{"formula": "tetragonal CoNi9Rh2", "sg": "P4/mmm, No. 123", "xc": "r²SCAN", "Co 3d electron count per atom (filled states)": 7.7, "occupied Co 3d band centre relative to EF [eV]": -3.06, "Ni 3d electron count per atom (filled states)": 8.8, "occupied Ni 3d band centre relative to EF [eV]": -2.42, "Rh 4d electron count per atom (filled states)": 8.4, "occupied Rh 4d band centre relative to EF [eV]": -3.07}
{"formula": "rhombohedral Li4MnNp3Se8", "sg": "R-3m, No. 166", "xc": "r²SCAN", "Mn 3d electron count per atom (filled states)": 5.3, "occupied Mn 3d band centre relative to EF [eV]": -3.23, "Np 6d electron count per atom (filled states)": 2.1, "Np 5f electron count per atom (filled states)": 4.1, "occupied Np 5f band centre relative to EF [eV]": -0.86, "Se 4p electron count per atom (filled states)": 4.7}
{"formula": "orthorhombic KGa(SeO3)2", "sg": "Pnma, No. 62", "xc": "r²SCAN", "K 3p electron count per atom (filled states)": 6.0, "band center ε_3p − E_VBM of occupied K states [eV]": -11.11, "Ga 4s electron count per atom (filled states)": 0.5, "band center ε_4s − E_VBM of occupied Ga states [eV]": -6.60, "Ga 4p electron count per atom (filled states)": 0.8, "band center ε_4p − E_VBM of occupied Ga states [eV]": -4.70}
{"formula": "tetragonal TiNbO4", "sg": "I41md, No. 109", "xc": "r2SCAN+U", "Ti 3d electron count per atom (filled states)": 2.1, "band center ε_3d − E_VBM of occupied Ti states [eV]": -3.33, "Nb 4d electron count per atom (filled states)": 2.5, "band center ε_4d − E_VBM of occupied Nb states [eV]": -6.18, "O 2p electron count per atom (filled states)": 4.9, "band center ε_2p − E_VBM of occupied O states [eV]": -4.83}
{"formula": "monoclinic RbKPbO3", "sg": "C2/c, No. 15", "xc": "r²SCAN", "Rb 4p electron count per atom (filled states)": 6.0, "band center ε_4p − E_VBM of occupied Rb states [eV]": -9.58, "K 3p electron count per atom (filled states)": 5.9, "band center ε_3p − E_VBM of occupied K states [eV]": -11.66, "Pb 6s electron count per atom (filled states)": 1.0, "band center ε_6s − E_VBM of occupied Pb states [eV]": -6.22}
{"formula": "orthorhombic Ca3Rh4Ge4", "sg": "Immm, No. 71", "xc": "r²SCAN", "Rh 4d electron count per atom (filled states)": 8.5, "occupied Rh 4d band centre relative to EF [eV]": -2.49, "Ge 4s electron count per atom (filled states)": 1.5, "occupied Ge 4s band centre relative to EF [eV]": -9.01, "Ge 4p electron count per atom (filled states)": 3.1, "occupied Ge 4p band centre relative to EF [eV]": -3.14}
{"formula": "trigonal MgCdSnF6", "sg": "P312, No. 149", "xc": "r²SCAN", "Cd 4d electron count per atom (filled states)": 9.9, "band center ε_4d − E_VBM of occupied Cd states [eV]": -6.84, "Sn 5s electron count per atom (filled states)": 1.9, "band center ε_5s − E_VBM of occupied Sn states [eV]": -3.08, "Sn 5p electron count per atom (filled states)": 0.6, "band center ε_5p − E_VBM of occupied Sn states [eV]": -4.54}
{"formula": "orthorhombic LaCuSi", "sg": "Immm, No. 71", "xc": "r²SCAN", "Si 3p electron count per atom (filled states)": 3.1, "occupied Si 3p band centre relative to EF [eV]": -2.45}
{"formula": "monoclinic Ca3LaTi4O12", "sg": "Pm, No. 6", "xc": "r2SCAN+U", "O 2p electron count per atom (filled states)": 5.0, "occupied O 2p band centre relative to EF [eV]": -5.34}
{"formula": "Ba5Au2Ga2", "sg": "Cmce", "xc": "r²SCAN", "Ga 4p electron count per atom (filled states)": 2.9, "occupied Ga 4p band centre relative to EF [eV]": -1.15}
{"formula": "monoclinic Ba2LaYSe4", "sg": "P2/m, No. 10", "xc": "r2SCAN+rVV10", "Se 4p electron count per atom (filled states)": 4.9, "occupied Se 4p band centre relative to EF [eV]": -4.22}
{"formula": "Ce2TaMoN6", "sg": "P21/c", "xc": "r²SCAN", "Mo 4d electron count per atom (filled states)": 3.7, "occupied Mo 4d band centre relative to EF [eV]": -4.76, "N 2p electron count per atom (filled states)": 3.9, "occupied N 2p band centre relative to EF [eV]": -3.61}
{"formula": "monoclinic Cu2Cd(SeO3)2Cl2", "sg": "C2/c, No. 15", "xc": "r2SCAN+U", "Cl 3p electron count per atom (filled states)": 5.7, "band center ε_3p − E_VBM of occupied Cl states [eV]": -1.79, "O 2p electron count per atom (filled states)": 5.0, "band center ε_2p − E_VBM of occupied O states [eV]": -3.01}
{"formula": "monoclinic C10H16N2O4", "sg": "P21/c, No. 14", "xc": "r2SCAN+rVV10", "N 2p electron count per atom (filled states)": 3.6, "band center ε_2p − E_VBM of occupied N states [eV]": -3.95}
{"formula": "tetragonal Hf2Co2Pt", "sg": "P4/mbm, No. 127", "xc": "r²SCAN", "Hf 5d electron count per atom (filled states)": 3.1, "occupied Hf 5d band centre relative to EF [eV]": -2.76, "Co 3d electron count per atom (filled states)": 7.8, "occupied Co 3d band centre relative to EF [eV]": -2.19, "Pt 5d electron count per atom (filled states)": 8.9, "occupied Pt 5d band centre relative to EF [eV]": -3.61}
{"formula": "monoclinic Nb6CS2", "sg": "P21/c, No. 14", "xc": "r²SCAN", "Nb 4d electron count per atom (filled states)": 4.3, "occupied Nb 4d band centre relative to EF [eV]": -2.77, "C 2p electron count per atom (filled states)": 3.2, "occupied C 2p band centre relative to EF [eV]": -4.54, "S 3p electron count per atom (filled states)": 4.1, "occupied S 3p band centre relative to EF [eV]": -6.88}
{"formula": "rhombohedral Mn3Ni3Sn2", "sg": "R3m, No. 160", "xc": "r²SCAN", "Sn 5p electron count per atom (filled states)": 3.4, "occupied Sn 5p band centre relative to EF [eV]": -4.11}
{"formula": "hexagonal YPt3Ga2", "sg": "P6/mmm, No. 191", "xc": "r²SCAN", "Y 4d electron count per atom (filled states)": 1.9, "occupied Y 4d band centre relative to EF [eV]": -3.09, "Pt 5d electron count per atom (filled states)": 8.9, "occupied Pt 5d band centre relative to EF [eV]": -4.05, "Ga 4s electron count per atom (filled states)": 1.1, "occupied Ga 4s band centre relative to EF [eV]": -7.80}
{"formula": "Hf3Rh2Al3", "sg": "P-62m", "xc": "r²SCAN", "Hf 5d electron count per atom (filled states)": 3.0, "occupied Hf 5d band centre relative to EF [eV]": -2.69, "Rh 4d electron count per atom (filled states)": 8.3, "occupied Rh 4d band centre relative to EF [eV]": -3.31, "Al 3p electron count per atom (filled states)": 2.3, "occupied Al 3p band centre relative to EF [eV]": -2.89}
{"formula": "rhombohedral Sc4NiRh2Au", "sg": "R-3m, No. 166", "xc": "r²SCAN", "Au 5d electron count per atom (filled states)": 9.5, "occupied Au 5d band centre relative to EF [eV]": -5.64}
{"formula": "tetragonal YSc2Ga4", "sg": "I4/mmm, No. 139", "xc": "r²SCAN", "Ga 4p electron count per atom (filled states)": 2.3, "occupied Ga 4p band centre relative to EF [eV]": -2.71}
{"formula": "hexagonal Y2InC", "sg": "P63/mmc, No. 194", "xc": "r²SCAN", "Y 4d electron count per atom (filled states)": 1.8, "In 5s electron count per atom (filled states)": 1.3, "occupied In 5s band centre relative to EF [eV]": -4.73, "In 5p electron count per atom (filled states)": 2.2, "occupied In 5p band centre relative to EF [eV]": -1.32, "C 2p electron count per atom (filled states)": 3.4}
{"formula": "monoclinic Mg3FeAl12Si4O24(BO3)4", "sg": "Pm, No. 6", "xc": "r2SCAN+U", "Fe 3d electron count per atom (filled states)": 6.2, "band center ε_3d − E_VBM of occupied Fe states [eV]": -3.17, "Al 3p electron count per atom (filled states)": 0.7, "band center ε_3p − E_VBM of occupied Al states [eV]": -6.09, "Si 3p electron count per atom (filled states)": 0.9, "band center ε_3p − E_VBM of occupied Si states [eV]": -6.25}
{"formula": "CsCl-type OsAl", "xc": "r²SCAN", "Os 5d electron count per atom (filled states)": 7.3, "occupied Os 5d band centre relative to EF [eV]": -2.47, "Al 3p electron count per atom (filled states)": 2.1, "occupied Al 3p band centre relative to EF [eV]": -4.26}